Relaxed structures from a DFT study of the reaction HCOOH* → CHOH* + O* on Ir(111) precovered with 7.8 CO per nm²

They can include metastable forms and reference structures, such as a clean host or a free molecule. Learned potentials proposed many of the starting structures, and made any amorphous part.

A slab (C8Ir96O8), relaxed in rev-vdW-DF2 with the first 64 atoms held:
112
Lattice="10.9144 0 0 -5.4572 9.4522 0 0 0 27.5" pbc="T T F"
Ir 1.364 0.788 6
Ir 4.093 0.788 6
Ir 6.822 0.788 6
Ir 9.55 0.788 6
Ir 0 3.151 6
Ir 2.729 3.151 6
Ir 5.457 3.151 6
Ir 8.186 3.151 6
Ir -1.364 5.514 6
Ir 1.364 5.514 6
Ir 4.093 5.514 6
Ir 6.822 5.514 6
Ir -2.729 7.877 6
Ir 0 7.877 6
Ir 2.729 7.877 6
Ir 5.457 7.877 6
Ir 0 0 8.228
Ir 2.729 0 8.228
Ir 5.457 0 8.228
Ir 8.186 0 8.228
Ir -1.364 2.363 8.228
Ir 1.364 2.363 8.228
Ir 4.093 2.363 8.228
Ir 6.822 2.363 8.228
Ir -2.729 4.726 8.228
Ir 0 4.726 8.228
Ir 2.729 4.726 8.228
Ir 5.457 4.726 8.228
Ir -4.093 7.089 8.228
Ir -1.364 7.089 8.228
Ir 1.364 7.089 8.228
Ir 4.093 7.089 8.228
Ir 0 1.575 10.456
Ir 2.729 1.575 10.456
Ir 5.457 1.575 10.456
Ir 8.186 1.575 10.456
Ir -1.364 3.938 10.456
Ir 1.364 3.938 10.456
Ir 4.093 3.938 10.456
Ir 6.822 3.938 10.456
Ir -2.729 6.301 10.456
Ir 0 6.301 10.456
Ir 2.729 6.301 10.456
Ir 5.457 6.301 10.456
Ir -4.093 8.665 10.456
Ir -1.364 8.665 10.456
Ir 1.364 8.665 10.456
Ir 4.093 8.665 10.456
Ir 1.364 0.788 12.684
Ir 4.093 0.788 12.684
Ir 6.822 0.788 12.684
Ir 9.55 0.788 12.684
Ir 0 3.151 12.684
Ir 2.729 3.151 12.684
Ir 5.457 3.151 12.684
Ir 8.186 3.151 12.684
Ir -1.364 5.514 12.684
Ir 1.364 5.514 12.684
Ir 4.093 5.514 12.684
Ir 6.822 5.514 12.684
Ir -2.729 7.877 12.684
Ir 0 7.877 12.684
Ir 2.729 7.877 12.684
Ir 5.457 7.877 12.684
Ir 2.749 0.002 14.913
Ir 5.449 0.001 14.913
Ir -1.352 2.352 14.868
Ir 1.391 2.369 14.907
Ir 6.797 2.355 14.89
Ir 0.026 4.726 14.881
Ir 5.434 4.727 14.914
Ir 8.173 4.723 14.877
Ir -1.356 7.097 14.886
Ir 1.381 7.086 14.886
Ir 6.809 7.09 14.886
Ir -5.45 9.439 14.891
Ir 2.73 9.433 14.886
Ir 4.09 2.351 14.961
Ir 2.736 4.719 14.957
Ir 4.099 7.08 14.958
Ir -0.02 1.585 17.026
Ir 8.218 1.6 17.032
Ir -1.386 3.933 17.036
Ir 6.877 3.93 17.043
Ir -2.699 6.267 17.035
Ir -0.012 6.287 17.03
Ir -4.081 8.652 17.036
Ir 1.38 8.659 17.041
Ir 4.121 3.932 17.242
Ir 2.701 1.535 17.277
Ir 5.528 1.557 17.289
Ir 1.299 3.938 17.293
Ir 2.702 6.333 17.275
Ir 5.533 6.306 17.293
Ir -1.35 8.599 17.281
Ir 4.11 8.723 17.304
C 2.497 1.328 19.104
C 5.853 1.45 19.107
C 0.938 3.926 19.108
C 4.141 3.919 19.093
C 5.85 6.388 19.113
C 2.519 6.517 19.108
C -1.286 8.251 19.099
C 4.174 9.063 19.12
O 2.368 1.184 20.244
O 6.066 1.369 20.241
O 0.698 3.924 20.238
O 4.137 3.907 20.248
O 6.059 6.462 20.248
O -1.236 8.012 20.228
O 2.404 6.644 20.25
O 4.225 9.287 20.253
